DFT results

We ran r2SCAN+rVV10 on the etch step *MoOF2 + *F → MoOF3(g) (the Mo is an adatom, and takes F from the terrace) on Mo(110) bearing 8.0 terrace F per nm² (1.12 nm² slab cell) (remark: a structure isn't fully relaxed) and found that its Bader charge of the reacting F atom at the transition state is -0.73 e. When the reaction F* + H* → HF (ligand's removal by adsorbed hydrogen; following HF → F* + H*) on bare Rh(111) surface (in-plane supercell area 0.99 nm²) is calculated with r2SCAN+rVV10 (remark: r2SCAN+rVV10's magnetism here may be an artefact), the Bader charge of the reacting F atom at the transition state is -0.62 e and the Bader charge of the reacting H atom at the transition state is 0.24 e. We ran r2SCAN+rVV10 on the ligand transfer F* + AlCl(CH3)2 → CH3* + AlFCl(CH3), which hands CH3 to a top Al atom (originally bonded to 2 O and 2 F) on amorphous Al2O3 film surface carrying 7.2 fluorine atoms per nm² (1.11 nm² slab cell) (remark: one patch of a glass that a learned potential made; the surface is metastable, as it has a lower form) and found that its Bader charge of the reacting F atom at the transition state is -0.92 e and its Bader charge of the reacting C atom at the transition state is -0.68 e. When the ligand transfer F* + GaCl3 → Cl* + GaFCl2, which hands Cl to a top Ga atom (originally bonded to 3 F and 2 O) on fluorinated (010)-oriented beta-phase Ga2O3, fluorine areal density 11.6×10¹⁴ cm⁻² (1.37 nm² slab cell) is calculated with r2SCAN+rVV10 (remark: the surface is metastable, as it has a lower form), the Bader charge of the reacting F atom at the transition state is -0.76 e and the Bader charge of the reacting Cl atom at the transition state is -0.59 e. We ran r2SCAN+rVV10 on the etch step *WO + *F → WOF(g) (the W is an adatom, and takes F from the terrace) on W(110) bearing 3.5 terrace F per nm² (1.13 nm² slab cell) (remark: the saddle may be that of another motion) and found that its Bader charge of the reacting F atom at the transition state is -0.74 e. We ran r2SCAN+rVV10 on the ligand transfer F* + AlCl(CH3)2 → CH3* + AlFCl(CH3), which hands CH3 to a top Sc atom (originally bonded to 5 F) on (100) ScF3 at the fivefold site (1.62 nm² slab cell) and found that its Bader charge of the reacting F atom at the transition state is -0.86 e, its Bader charge of the reacting Al atom at the transition state is 2.49 e and its Bader charge of the reacting C atom at the transition state is -0.43 e. We ran r2SCAN+rVV10 on the etch step *NbF2 + *F → NbF3(g) (the Nb is an adatom, and takes F from the terrace) on Nb(110) bearing 3.3 terrace F per nm² (1.23 nm² slab cell) and found that its Bader charge of the reacting F atom at the transition state is -0.77 e. We ran r2SCAN+rVV10 on the etch step HF(g) → F (on 3 Ru) + H (on 3 Ru) (HF breaking its H-F bond) on bare Ru(0001) surface (1.01 nm² slab cell) and found that its Bader charge of the reacting F atom at the transition state is -0.65 e and its Bader charge of the reacting H atom at the transition state is 0.19 e.